{"formula": "C8H12Cl2O4", "sg": "P21/c, no. 14", "xc": "DFT-HSE06", "calculated least direct gap [eV]": 7.02, "calculated band gap with spin-orbit coupling [eV]": 7.00}
{"formula": "Nb2WGa2", "sg": "P4/mbm, no. 127", "xc": "DFT-r2SCAN", "electrons per atom (filled shells, Ga 4p)": 2.3, "band centre from the Fermi level (filled shells, Ga 4p) [eV]": -3.48}
{"formula": "Eu2Cd2As3", "sg": "C2/m, no. 12", "xc": "r2SCAN+rVV10", "net magnetic moment [μB per atom]": 2.00}
{"formula": "LaAu2Ga3", "sg": "P6/mmm, no. 191", "xc": "DFT-r2SCAN", "width of hyperbolic range [eV]": 0.00, "mean interband ε2 from 800 to 2500 nm": 33}
{"formula": "LiHgI3", "sg": "Cmc21, no. 36", "xc": "r2SCAN+rVV10", "hole mass (along b) [m_e]": 1.7, "hole mass (along a) [m_e]": 2.0, "hole mass (along c) [m_e]": 2.6}
{"formula": "Tl3IClF", "sg": "P21/m, no. 11", "xc": "r2SCAN+rVV10", "mean Bader basin volume (Tl) [Å³]": 29.2, "mean Bader basin volume (I) [Å³]": 47.1, "mean Bader basin volume (Cl) [Å³]": 30.2, "mean Bader basin volume (F) [Å³]": 14.5}
{"formula": "AgCuTiS3", "sg": "P21/m", "xc": "DFT-HSE06", "calculated least direct gap [eV]": 0.99, "calculated band gap with spin-orbit coupling [eV]": 0.99}
{"formula": "La2Au7Zn12", "sg": "P-3", "xc": "DFT-r2SCAN", "resistivity times mean free path along worst axis [×10⁻¹⁶ Ω m²]": 25.3}
{"formula": "K2CrPu3O12", "sg": "Cm, no. 8", "xc": "r2SCAN+U", "energy above hull [meV/atom]": 231, "density [g/cm³]": 5.68}
{"formula": "Ta5SnB2", "sg": "I4/mcm, no. 140", "xc": "DFT-r2SCAN", "states at the Fermi level [per eV per atom]": 0.33}
{"formula": "2H-chromium disulfide", "xc": "r2SCAN+rVV10", "electron mass (in the ab plane) [m_e]": 2.8, "electron mass (along c) [m_e]": 15}
{"formula": "Y2W2Ge2C", "sg": "C2/m, no. 12", "xc": "DFT-r2SCAN", "resistivity times mean free path along worst axis [×10⁻¹⁶ Ω m²]": 34.7}